Computed values

formula  space group  method  result
orthorhombic Ag2 Ba1 S4 Si1  #23  r2SCAN+rVV10  highest value of the Brillouin figure n⁷p²/(ρv) 922 10⁻⁹ m² s/kg; dn_avg/dP 19.55 10⁻³ per GPa; max. stress optical coefficient (SOC) 50.19 per TPa; maximum M_2 (longitudinal acoustic mode) 64.58 10⁻¹⁵ s³/kg
tetragonal Cs1 P1 Si1 Te1  #82  r2SCAN+rVV10  highest value of the Brillouin figure n⁷p²/(ρv) 3535.3 10⁻⁹ m² s/kg; dn_avg/dP 133.52 10⁻³ per GPa
orthorhombic H4 Li2 Mg1  #55  r2SCAN+rVV10  highest value of the Brillouin figure n⁷p²/(ρv) 139 10⁻⁹ m² s/kg; dn_avg/dP 6.69 10⁻³ per GPa; max. stress optical coefficient (SOC) 6.4 per TPa; maximum M_2 (longitudinal acoustic mode) 0.96 10⁻¹⁵ s³/kg
trigonal Bi2 Cl9 Cs3  #164  r2SCAN+rVV10  highest value of the Brillouin figure n⁷p²/(ρv) 466.6 10⁻⁹ m² s/kg; dn_avg/dP 50.48 10⁻³ per GPa; max. stress optical coefficient (SOC) 6 per TPa; maximum M_2 (longitudinal acoustic mode) 40.26 10⁻¹⁵ s³/kg
trigonal H6 Li1 Na2 Rh1  #164  r2SCAN+rVV10  highest value of the Brillouin figure n⁷p²/(ρv) 270 10⁻⁹ m² s/kg; dn_avg/dP 24.58 10⁻³ per GPa; max. stress optical coefficient (SOC) 22.44 per TPa; maximum M_2 (longitudinal acoustic mode) 11.73 10⁻¹⁵ s³/kg
orthorhombic Ga3 Li1 Na2 Te6  #43  r2SCAN+rVV10  highest value of the Brillouin figure n⁷p²/(ρv) 872.2 10⁻⁹ m² s/kg; dn_avg/dP 23.95 10⁻³ per GPa; max. stress optical coefficient (SOC) 155.6 per TPa; maximum M_2 (longitudinal acoustic mode) 64.7 10⁻¹⁵ s³/kg
Ca6N3H2I  P-3m1  r2SCAN+rVV10  highest value of the Brillouin figure n⁷p²/(ρv) 313 10⁻⁹ m² s/kg; dn_avg/dP 9.22 10⁻³ per GPa; max. stress optical coefficient (SOC) 5.87 per TPa; maximum M_2 (longitudinal acoustic mode) 9.10 10⁻¹⁵ s³/kg
rhombohedral Ba4 Cl1 H1 N2  #166  r2SCAN+rVV10  highest value of the Brillouin figure n⁷p²/(ρv) 1731.4 10⁻⁹ m² s/kg; dn_avg/dP 19.44 10⁻³ per GPa; max. stress optical coefficient (SOC) 63.49 per TPa; maximum M_2 (longitudinal acoustic mode) 31.4 10⁻¹⁵ s³/kg
cubic antiperovskite Sr3PN  -  r2SCAN+rVV10  highest value of the Brillouin figure n⁷p²/(ρv) 143.1 10⁻⁹ m² s/kg; dn_avg/dP -1.96 10⁻³ per GPa; max. stress optical coefficient (SOC) 24.89 per TPa; maximum M_2 (longitudinal acoustic mode) 12.9 10⁻¹⁵ s³/kg
SrPbS2  P4/mmm  r2SCAN+rVV10  highest value of the Brillouin figure n⁷p²/(ρv) 5064 10⁻⁹ m² s/kg; dn_avg/dP 26.17 10⁻³ per GPa; max. stress optical coefficient (SOC) 45.69 per TPa; maximum M_2 (longitudinal acoustic mode) 94.15 10⁻¹⁵ s³/kg
orthorhombic BaBr2  -  r2SCAN+rVV10  highest value of the Brillouin figure n⁷p²/(ρv) 269 10⁻⁹ m² s/kg; dn_avg/dP 20.19 10⁻³ per GPa; max. stress optical coefficient (SOC) 11.65 per TPa; maximum M_2 (longitudinal acoustic mode) 16.33 10⁻¹⁵ s³/kg
Cs3CdCl5  I4/mcm  r2SCAN+rVV10  highest value of the Brillouin figure n⁷p²/(ρv) 209.2 10⁻⁹ m² s/kg; dn_avg/dP 34.76 10⁻³ per GPa; max. stress optical coefficient (SOC) 5.6 per TPa; maximum M_2 (longitudinal acoustic mode) 22.68 10⁻¹⁵ s³/kg